r2SCAN gives GdPdIn(10-11) surface (P-62m) a surface energy γ of 1.22 J/m². r²SCAN+rVV10 predicts that WNi<sub>3</sub>(0 2 1) surface (Pmmn) (spin polarisation off) has a surface energy γ of 3.08 J/m². r2SCAN predicts that La<sub>8</sub>Sc<sub>7</sub>InO<sub>24</sub>(0 2 -3) surface (P-1) has a surface energy γ of 1.23 J/m². r²SCAN+rVV10 predicts that K<sub>2</sub>CdTe<sub>2</sub>(1 2 0) surface (Ibam) has a surface energy γ of 0.30 J/m². r²SCAN+rVV10 predicts that ordered BeGe<sub>0.5</sub>Si<sub>0.5</sub>N<sub>2</sub>(1 1 0) surface (Pc) (remark: may be polar) has a surface energy γ of 2.55 J/m². r2SCAN predicts that ErTi<sub>2</sub>Fe<sub>9</sub>(11-23) surface (R-3m) has a surface energy γ of 2.38 J/m². r2SCAN gives the (111) surface of Sr8Ga8O19 (Cm) (remark: may be polar) a surface energy γ of 1.16 J/m². r²SCAN+rVV10 gives La<sub>8</sub>Sn<sub>5</sub>Bi(1 0 3) surface (I-4) a surface energy γ of 1.05 J/m². r2SCAN predicts that Hf<sub>3</sub>Fe<sub>8</sub>Ga(0001) surface (R3m) has a surface energy γ of 1.92 J/m². r²SCAN+rVV10 predicts that the (041) surface of KDyZnSe3 (Cmcm) has a surface energy γ of 0.50 J/m². r2SCAN gives PrCuO<sub>2</sub>(01-12) surface (R-3m) a surface energy γ of 0.68 J/m². r2SCAN predicts that a (0 1 0) slab of LaO(O<sub>2</sub>) (Cmcm) has a surface energy γ of 0.32 J/m². r²SCAN+rVV10 gives FeSn<sub>15</sub>Te<sub>16</sub>(1 1 -1) surface (Fmm2) a surface energy γ of 0.42 J/m². r2SCAN gives NbFeSb half-Heusler(1 0 0) surface (spin polarisation off) a surface energy γ of 2.41 J/m². r²SCAN+rVV10 gives KCd<sub>2</sub>Sb<sub>2</sub>(1 0 2) surface (P4/nmm) a surface energy γ of 0.50 J/m². r2SCAN predicts that the (0001) surface of LiY3Zn2 (P-3m1) has a surface energy γ of 1.02 J/m². r2SCAN gives CaPdIn<sub>2</sub>(1 1 2) surface (Cmcm) a surface energy γ of 0.88 J/m². r2SCAN predicts that Hf<sub>3</sub>InC<sub>2</sub> MAX phase(10-10) surface has a surface energy γ of 2.04 J/m². r2SCAN predicts that the (2-1-12) surface of LaAlTeO6 (P312) has a surface energy γ of 1.27 J/m². r2SCAN predicts that ThB<sub>12</sub>(3 1 1) surface (Fm-3m) has a surface energy γ of 2.81 J/m². r2SCAN gives Ca<sub>23</sub>ZnTi<sub>4</sub>O<sub>32</sub>(0 0 1) surface (Cmmm) a surface energy γ of 0.73 J/m². r2SCAN predicts that the (201) surface of SrGa4O7 (C2/c) has a surface energy γ of 1.20 J/m². r2SCAN gives Lu<sub>4</sub>Hf<sub>3</sub>O<sub>12</sub>(0 1 -1) surface (P-1) a surface energy γ of 1.16 J/m². r2SCAN gives the (110) surface of monoclinic Ag2HgS3SeSn (Cm) a surface energy γ of 0.30 J/m².